Simulation summary

At the harmonic transition-state theory on RPBE//rev-vdW-DF2 level, the reaction MoO2Br2* → MoO2Br* + Br* on Mo(321) precovered with 10.8 O per nm² (1.11 nm² cell) (remark: the layer rearranges into a higher form than its reference, and a lower one may exist; may be too fast, as any rise to the separated fragments isn't counted) shows a log10 of the forward rate constant in s⁻¹ (200 °C) of 8.7, a log10 of the forward rate constant in s⁻¹ (300 °C) of 9.4, a log10 of the forward rate constant in s⁻¹ (400 °C) of 9.9 and a log10 of the reaction probability per collision from the gas (300 °C, if the layer doesn't block it) of -1.0.

At the harmonic transition-state theory on rev-vdW-DF2 level, the dissociation step *CHCHCCHCHCO → *CHCHCCHCH + *CO on the (100) facet of Rh (remark: this method missed its lab check on barriers) shows a log10 of the forward rate constant in s⁻¹ (200 °C) of 8.2, a log10 of the forward rate constant in s⁻¹ (300 °C) of 9.2, a log10 of the forward rate constant in s⁻¹ (400 °C) of 10.0 and a log10 of the backward rate constant in s⁻¹ (300 °C, per site at unit coverages) of 2.6.

At the harmonic transition-state theory on RPBE//rev-vdW-DF2 level, the reaction Ir(MeCp)(chd)* → Ir(MeCp)* + chd* on Ir(211) precovered with 7.7 O per nm² (1.82 nm² cell, chd: 1,3-cyclohexadiene) (remark: an adsorbate's ring lies on the surface, and has nearly left its metal; an adsorbed state may be short-lived; the barrier may be far too high, as the path may not begin at the reactant's lowest pose; DFT didn't follow the whole path; may be too fast, as any rise to the separated fragments isn't counted; the reactant is unbound in this method, so this means little) shows a log10 of the forward rate constant in s⁻¹ (200 °C) of 13.0, a log10 of the forward rate constant in s⁻¹ (300 °C) of 13.1 and a log10 of the forward rate constant in s⁻¹ (400 °C) of 13.1.

According to harmonic transition-state theory on rev-vdW-DF2, the reaction CO* → C* + O* on Si-terminated ZrSi2(021) (axes c < a < b) (remark: this method missed its lab check on barriers) has a log10 of the forward rate constant in s⁻¹ (200 °C) of 2.7, a log10 of the forward rate constant in s⁻¹ (300 °C) of 4.3, a log10 of the forward rate constant in s⁻¹ (400 °C) of 5.4, a log10 of the backward rate constant in s⁻¹ (300 °C, per site at unit coverages) of -10.5 and a log10 of the reaction probability per collision from the gas (300 °C) of -1.9.

At the harmonic transition-state theory on RPBE//rev-vdW-DF2 level, the reaction SiH2F2* → SiHF2* + H* on Si-terminated Mo5Si3(110) (remark: the barrier may be too low, as DFT didn't follow the whole path; it probably has a faster way to split) shows a log10 of the forward rate constant in s⁻¹ (200 °C) of 12.5, a log10 of the forward rate constant in s⁻¹ (300 °C) of 12.5, a log10 of the forward rate constant in s⁻¹ (400 °C) of 12.5, a log10 of the backward rate constant in s⁻¹ (300 °C, per site at unit coverages) of 6.5 and a log10 of the reaction probability per collision from the gas (300 °C) of -0.1.

At the harmonic transition-state theory on optB88-vdW//rev-vdW-DF2 level, SiH₃F* → SiH₃* + F* on the Ni/Si-terminated NiSi(010) surface (lattice parameters b < a < c) (remark: the same calculation in rev-vdW-DF2 missed its lab check on barriers) shows a log10 of the forward rate constant in s⁻¹ (200 °C) of 6.2, a log10 of the forward rate constant in s⁻¹ (300 °C) of 7.4, a log10 of the forward rate constant in s⁻¹ (400 °C) of 8.2 and a log10 of the reaction probability per collision from the gas (300 °C) of -2.6.

At the harmonic transition-state theory on RPBE//rev-vdW-DF2 level, the reaction Ru(chd)(CO)3* → Ru(CO)3* + chd* on Ru(0001) precovered with 7.5 CO per nm² (1.59 nm² cell, chd: 1,3-cyclohexadiene) (remark: the barrier may be too high, as the path starts above the reactants' lowest state; the path may rise further; only an estimate, as no saddle converged; may be too fast, as any rise to the separated fragments isn't counted; the reactant is unbound in this method, so this means little) shows a log10 of the forward rate constant in s⁻¹ (200 °C) of -17.9, a log10 of the forward rate constant in s⁻¹ (300 °C) of -12.4 and a log10 of the forward rate constant in s⁻¹ (400 °C) of -8.5.

According to harmonic transition-state theory on optB88-vdW//rev-vdW-DF2, the reaction HfCp2* → Hf(cyclo[CCHCHCHCH])(Cp)* + H* on Hf/N-terminated HfN(100) (remark: the same calculation in rev-vdW-DF2 missed its lab check on barriers) has a log10 of the forward rate constant in s⁻¹ (200 °C) of 5.6, a log10 of the forward rate constant in s⁻¹ (300 °C) of 6.9, a log10 of the forward rate constant in s⁻¹ (400 °C) of 7.8 and a log10 of the backward rate constant in s⁻¹ (300 °C, per site at unit coverages) of -1.8.

At the harmonic transition-state theory on optB88-vdW//rev-vdW-DF2 level, the reaction Si2H6* → 2 SiH3* on Co/Si-terminated CoSi(100) precovered with 1.9 (Cp) per nm² (surface cell area 1.56 nm²) (remark: the same calculation in rev-vdW-DF2 missed its lab check on clean surfaces' barriers; it may split as it lands) shows a log10 of the forward rate constant in s⁻¹ (200 °C) of 6.8, a log10 of the forward rate constant in s⁻¹ (300 °C) of 7.8 and a log10 of the forward rate constant in s⁻¹ (400 °C) of 8.5.

At the harmonic transition-state theory on optB88-vdW//rev-vdW-DF2 level, the reaction RuCp2* → Ru(Cp)* + (Cp)* on Al-terminated RuAl(100) precovered with 5.0 C2H5 per nm² (surface cell area 1.61 nm²) (remark: the same calculation in rev-vdW-DF2 missed its lab check on clean surfaces' barriers; a lower path may have been missed; DFT didn't follow the whole path; may be too fast, as any rise to the separated fragments isn't counted) shows a log10 of the forward rate constant in s⁻¹ (200 °C) of -19.4, a log10 of the forward rate constant in s⁻¹ (300 °C) of -14.0, a log10 of the forward rate constant in s⁻¹ (400 °C) of -10.2 and a log10 of the reaction probability per collision from the gas (300 °C, if the layer doesn't block it) of -25.2.

At the harmonic transition-state theory on optB88-vdW//rev-vdW-DF2 level, the reaction ZrCp2Cl2* → Zr(cyclo[CCHCHCHCH])CpCl2* + H* on Al-terminated D023-ZrAl3(110) (remark: the same calculation in rev-vdW-DF2 missed its lab check on barriers) shows a log10 of the forward rate constant in s⁻¹ (200 °C) of 4.8, a log10 of the forward rate constant in s⁻¹ (300 °C) of 6.1, a log10 of the forward rate constant in s⁻¹ (400 °C) of 7.1, a log10 of the backward rate constant in s⁻¹ (300 °C, per site at unit coverages) of 3.3 and a log10 of the reaction probability per collision from the gas (300 °C) of -2.0.

According to harmonic transition-state theory on r2SCAN+rVV10//rev-vdW-DF2, the cleavage of CHNH₂* into CNH₂* and H* on Al/Cu-terminated η2-CuAl(001) (setting with b shortest and a longest) (remark: the same calculation in rev-vdW-DF2 missed its lab check on barriers) has a log10 of the forward rate constant in s⁻¹ (200 °C) of -1.9, a log10 of the forward rate constant in s⁻¹ (300 °C) of 0.9, a log10 of the forward rate constant in s⁻¹ (400 °C) of 2.9 and a log10 of the backward rate constant in s⁻¹ (300 °C, per site at unit coverages) of 8.1.